Simulation summary

1. GaLa$_3$OS$_5$(001) surface (space group #62), terminated by S over GaS, from the bulk band edges: HSE06 EA 4.69 eV
2. OPYZn (space group #166), S substitutional on P: HSE06 (remark: further charges may be stable) transition level ε(+1/-1) measured from the VBM 1.77 eV, transition level ε(+1/-1) measured down from the CBM 0.27 eV
3. Ca2PtAl (space group R3m): r2SCAN+rVV10 computed bandgap energy 0.00 eV
4. Ni3PdSi4 (space group P21/m), dilute Zn solute: r²SCAN (remark: it replaces Si; with a chemical potential of -0.1 eV for the replaced atom) E$_{sol}$ relative to the pure solute element 0.02 eV
5. shandite Co$_3$In$_2$S$_2$(0001) surface, terminated by In over S: r²SCAN work function Φ 4.75 eV
6. ordered HgTe$_{0.2}$Se$_{0.8}$ (space group #156): r2SCAN+rVV10 minimum Hg–Se interatomic distance 2.65 angstrom, minimum Hg–Te interatomic distance 2.78 angstrom
7. Ag$_2$Eu$_3$(110) surface (space group #127), terminated by half a layer of Eu over Eu: r²SCAN scalar surface stress ½ Tr f (positive if tensile) 0.4 N/m
8. BaO$_{12}$Sr$_3$Ti$_4$ (space group #107), neutral vacancy on the Sr sublattice, 4b position, fractional coordinates (0, 0.5, 0.5), strontium-rich conditions: r²SCAN E$_{form}$ 9.40 eV